COOH adsorbed on Ru(0001) precovered with 1.9 (EtCp) per nm², 1.59 nm² cell; rev-vdW-DF2; Bader net charge Q_ads: -0.51 e; work function change upon adsorption, ΔΦ: 0.03 eV; highest harmonic vibrational frequency of the adsorbate: 3478 cm-1
SiH2(NHtBu)2 adsorbed on bare Mo(110), coverage 0.65 × 10¹⁴ cm⁻², molecular state; r2SCAN+rVV10 (remark: at best metastable, as a reacted form is lower in r2SCAN+rVV10); sum of the net atomic Bader charges over the adsorbate: -0.63 e; adsorption-induced work function change: -1.26 eV
SiH3(NEt2) adsorbed on Si(100)-(2×1), with one Cl on each dimer atom, coverage 0.85 × 10¹⁴ cm⁻², molecular state; r2SCAN+rVV10; sum of the net atomic Bader charges over the adsorbate: 0.03 e; shift in the local vacuum level above the surface upon adsorption: -0.14 eV
NH2NH adsorbed on Ir(211); rev-vdW-DF2; Bader net charge Q_ads: -0.15 e; Δφ on adsorption at 1.09 nm² per adsorbate: -1.03 eV; highest harmonic vibrational frequency of the adsorbate: 3358 cm-1
SiHCl/Rh(211); rev-vdW-DF2 (remark: some starts fell apart, so it may be short-lived); Bader net charge Q_ads: 0.45 e; Δφ on adsorption at 1.07 nm² per adsorbate: 0.15 eV; highest harmonic vibrational frequency of the adsorbate: 1520 cm-1
PH3 bound to hydroxylated monoclinic HfO2(001), areal density of bridging OH 7.6/nm², coverage 0.95 × 10¹⁴ cm⁻², molecular state; r2SCAN+rVV10; sum of the net atomic Bader charges over the adsorbate: 0.08 e; shift in the local vacuum level above the surface upon adsorption: -0.45 eV
HNEt2 adsorbed on α-quartz SiO2(0001) with 9.7 geminal silanols per nm², coverage 0.70 × 10¹⁴ cm⁻², molecular state; r2SCAN+rVV10 (remark: at best metastable, as a reacted form is lower in r2SCAN+rVV10); sum of the net atomic Bader charges over the adsorbate: 0.13 e; shift in the local vacuum level above the surface upon adsorption: -0.87 eV
CH2CHNH on Al/Ni-terminated NiAl(110); rev-vdW-DF2; Bader net charge Q_ads: -0.94 e; Δφ on adsorption at 0.94 nm² per adsorbate: -0.72 eV; highest harmonic vibrational frequency of the adsorbate: 3334 cm-1